Q: What does v2-sregTM give for uraninite (UO2)?
A: The highest spin magnetic moment among all atomic sites is 1.976 μ_B.
In experiments on it, the ordered moment is 1.78 μB (fluorite, single crystal, for U, 5 K, neutron diffraction).

Task: estimate the LDA+U result for Ba4NiSbO8 [Cmmm].
Answer: highest spin magnetic moment among all atomic sites 1.035 μ_B

Q: What does PBEsol give for a Si-on-Al substitution in CePd2Al3 [P6/mmm] (dopant: Si, 11.1%)?
A: The highest spin magnetic moment among all atomic sites is 0.363 μ_B.

Task: estimate the r2SCAN+rVV10 result for the (010) surface of In2CrTeO8 [Cmmm] (6.9 Å film).
Answer: highest spin magnetic moment among all atomic sites 1.802 μ_B

Task: estimate the HSE06 result for V2TiMoO8 [Cmm2].
Answer: highest spin magnetic moment among all atomic sites 1.473 μ_B

Task: estimate the HSE06 result for the (10-10) surface of LiTl2TiCl6 [P-3m1] (5.9 Å film).
Answer: highest spin magnetic moment among all atomic sites 0.860 μ_B

Q: What does HISS give for a wolframite-type FeMoO4(001) slab (thickness t = 9.8 Å)?
A: The highest spin magnetic moment among all atomic sites is 3.532 μ_B.

Task: estimate the PBEsol result for the (110) surface of WMo2Cr [F-43m] (4.3 Å film) (remark: doubtful).
Answer: highest spin magnetic moment among all atomic sites 0.000 μ_B

Task: estimate the r2SCAN result for Ce2NiGa10 [I4/mmm].
Answer: highest spin magnetic moment among all atomic sites 0.686 μ_B

Task: estimate the LDA result for a RbMoPO5Cl(100) slab [P4/nmm] (thickness t = 9.7 Å).
Answer: highest spin magnetic moment among all atomic sites 0.752 μ_B

Task: estimate the HSE06 result for a Ga2V2O7(010) slab [C2/m] (thickness t = 12.8 Å).
Answer: highest spin magnetic moment among all atomic sites 0.828 μ_B

Task: estimate the MGGAC result for a BaMnAs2O8(100) slab [C2/m] (thickness t = 8.1 Å) (remark: not the ground state).
Answer: highest spin magnetic moment among all atomic sites 2.722 μ_B

Q: What does PBEsol give for CeCd3 [I4/mmm]?
A: The highest spin magnetic moment among all atomic sites is 0.650 μ_B, the density of states within about 0.4 eV of the Fermi energy is 2.305 states/eV per atom and the spin polarization P close to the Fermi level is 60.64 %.

Task: estimate the PBEsol result for a La2FeCoO6(11-20) slab [R-3] (thickness t = 10.9 Å).
Answer: highest spin magnetic moment among all atomic sites 3.017 μ_B

Q: What does DD-r2SCANH give for a neutral missing Ge atom (site 7 of 10) in Ge5Si2 [Cm] (supercell size: 42 atoms)?
A: The highest spin magnetic moment among all atomic sites is 0.184 μ_B.

Task: estimate the r2SCAN+D3(BJ) result for the (100) surface of CdVO3 [Pnma] (7.1 Å film).
Answer: highest spin magnetic moment among all atomic sites 0.779 μ_B

Task: estimate the PBEsol+U result for a MnHfF6(10-10) slab [R-3] (thickness t = 8.3 Å).
Answer: highest spin magnetic moment among all atomic sites 4.721 μ_B

Q: What does SCAN+rVV10 give for a wurtzite MnSe(10-10) slab (thickness t = 7.2 Å) (remark: not the ground state)?
A: The highest spin magnetic moment among all atomic sites is 4.505 μ_B.

Task: estimate the HISS result for a Na2UO3(010) slab [C2/m] (thickness t = 10.2 Å).
Answer: highest spin magnetic moment among all atomic sites 1.651 μ_B

Q: What does AK13 give for TiNbF6 [Fm-3m]?
A: The highest spin magnetic moment among all atomic sites is 1.804 μ_B.

Q: What does HSE06 give for a EuCoGe3(100) slab [I4mm] (thickness t = 6.4 Å)?
A: The highest spin magnetic moment among all atomic sites is 6.931 μ_B.

Task: estimate the HSE06 result for the (10-11) surface of Eu2O2S [P-3m1] (5.9 Å film).
Answer: highest spin magnetic moment among all atomic sites 6.002 μ_B

Q: What does WC give for BaSrCrNbO6 [F-43m] (remark: not the ground state)?
A: The highest spin magnetic moment among all atomic sites is 2.458 μ_B.

Q: What does r2SCAN give for a neutral K vacancy in CsKO2 [C2/c] (32-atom cell) (remark: doubtful: the cell's symmetry or starting geometry may have kept it from a lower structure)?
A: The highest spin magnetic moment among all atomic sites is 0.194 μ_B.

Task: estimate the r2SCAN+rVV10 result for Bi12O6GeS11 [Cmm2].
Answer: highest spin magnetic moment among all atomic sites 0.668 μ_B

Q: What does HSE06 give for a Te-on-I substitution in Rb2N3I [P4/mbm] (on 1 of 8 sublattice sites) (remark: doubtful)?
A: The highest spin magnetic moment among all atomic sites is 0.788 μ_B.

Task: estimate the r2SCAN+rVV10 result for MnN2Cl2 [C2/m] (remark: not the ground state).
Answer: highest spin magnetic moment among all atomic sites 4.573 μ_B

Q: What does r2SCAN give for MnSbSe2Br [Pnma] (remark: not the ground state)?
A: The highest spin magnetic moment among all atomic sites is 4.545 μ_B.

Q: What does r2SCAN give for CrPO5 [Cc]?
A: The highest spin magnetic moment among all atomic sites is 0.883 μ_B.

Task: estimate the r2SCAN+D3(BJ)-ATM result for a Mg5VO6(010) slab [C2/m] (thickness t = 4.5 Å).
Answer: highest spin magnetic moment among all atomic sites 1.580 μ_B

Task: estimate the LDA result for Cu2NiSnO4 [P2/m].
Answer: highest spin magnetic moment among all atomic sites 1.467 μ_B

Task: estimate the r2SCAN result for RbFeO6I [P312].
Answer: highest spin magnetic moment among all atomic sites 1.734 μ_B